Computed values

When Cr [Im-3m] is calculated with r2SCAN, the density is 6.65 g/cm³, the cohesive energy is 3.49 eV/atom and the states at Fermi level is 0.103 per eV per atom. In the lab, it shows a density of 7194 kg/m³, or 7.194 g/cm³ (298 K) and a cohesive energy of 4.11 eV per atom (sublimation energy). When Li2IrTeSe5 [No. 1] is calculated with r2SCAN (remark: the magnetic order is undecided), the net magnetic moment is 0.1 μB/atom. When Na2Zr2Sb2O [No. 139] is calculated with PBEsol, harmonic, the lowest optical phonon at Γ (negative if imaginary) by PBEsol is 91 cm⁻¹, the highest phonon at Γ without the LO shift by PBEsol is 464 cm⁻¹, the lowest phonon among the waves that double the cell (negative if imaginary) by PBEsol is 26 cm⁻¹ and the top of the phonon spectrum by PBEsol is 530 cm⁻¹. We ran r2SCAN+U on Fe2W2O9 [No. 167] and found that its bulk modulus is 191 GPa. We ran r2SCAN on LiTiV2S4 [No. 164] and found that its density is 3.75 g/cm³, its cohesive energy is 4.85 eV/atom and its states at Fermi level is 0.301 per eV per atom. When BaZrSe3 [Pnma] is calculated with r2SCANh, the volume is 28 Å³/atom. We ran r2SCAN on Zr2GeN4 [No. 55] and found that its density is 6.64 g/cm³, its energy above competing phases is 153 meV/atom and its cohesive energy is 6.02 eV/atom. We ran r2SCAN+rVV10 on AlSn2Se5F [No. 8] and found that its net magnetic moment is 0.0 μB/atom. We ran r2SCAN on DyVO4 [No. 36] and found that its density is 6.71 g/cm³ and its energy above competing phases is 180 meV/atom. We ran r2SCAN on Ga2SiO3 [No. 2] and found that its calculated band gap is 0.9 eV. We ran r2SCAN on ordered Ta0.6Nb0.4Ir3 [No. 166] and found that its density is 20.24 g/cm³, its energy above competing phases is 1 meV/atom, its cohesive energy is 7.90 eV/atom and its states at Fermi level is 0.31 per eV per atom. We ran r2SCAN on Si16C16HCl [No. 156] and found that its net magnetic moment is 0.0 μB/atom. We ran r2SCAN on ZnHf2O5 [No. 36] and found that its density is 9.44 g/cm³, its energy above competing phases is 151 meV/atom and its cohesive energy is 6.66 eV/atom. We ran r2SCAN on Eu3Cu2Se4 [No. 58] and found that its net magnetic moment is 2.3 μB/atom. When NiAs-type CoSb [P63/mmc] is calculated with r2SCAN, the largest atomic moment is 0.72 μB, the magnetisation is 0.00 T, the size of the spin polarisation at Fermi level is 0.00 % and the lead of parallel spins over the best other order is -14 meV per magnetic atom. We ran r2SCAN+rVV10 on InSi2Sb [No. 7] and found that its net magnetic moment is 0.0 μB/atom.